First-principles data

unsupported (100) nanosheet comprising 6 cationic layers of m-Hf0.5Zr0.5O2 (P21/c), Hf and Zr in alternate planes, with 2 × (O added as a peroxide) on each face per 27 Å² cell
functional: r2SCAN+rVV10
remark: not checked against measurements
cation interlayer distance d_1,2, counted from the surface and averaged over the two sides of the slab: 2.306 Å
cation interlayer distance d_2,3, counted from the surface and averaged over the two sides of the slab: 2.793 Å
cation interlayer distance d_3,4, counted from the surface and averaged over the two sides of the slab: 2.256 Å

polar o-phase (Pca21) HfO2 (101) film with 8 layers of metal ions and vacuum on both sides, polar axis c, 1×2 cell, with 1 × (F⁻ added on the positive face and O replaced by F on the negative face) per 73 Å² cell
functional: r2SCAN+rVV10
remark: not checked against measurements
interlayer spacing between cation layers 1 and 2 (numbered from the positively polarized surface): 1.516 Å
interlayer spacing between cation layers 2 and 3 (numbered from the positively polarized surface): 1.945 Å
interlayer spacing between cation layers 3 and 4 (numbered from the positively polarized surface): 1.810 Å
interlayer spacing between cation layers 4 and 5 (numbered from the positively polarized surface): 1.827 Å
interlayer spacing between cation layers 5 and 6 (numbered from the positively polarized surface): 1.802 Å
interlayer spacing between cation layers 6 and 7 (numbered from the positively polarized surface): 1.933 Å

a free-standing (110) film of 8 cation layers cut from monoclinic (P21/c) ZrO2, with 1 HCl taken up on each face per 39 Å² cell
functional: r2SCAN+rVV10
remark: not checked against measurements
cation interlayer distance d_1,2, counted from the surface and averaged over the two sides of the slab: 1.382 Å
cation interlayer distance d_2,3, counted from the surface and averaged over the two sides of the slab: 2.201 Å
cation interlayer distance d_3,4, counted from the surface and averaged over the two sides of the slab: 1.481 Å
cation interlayer distance d_4,5, counted from the surface and averaged over the two sides of the slab: 2.154 Å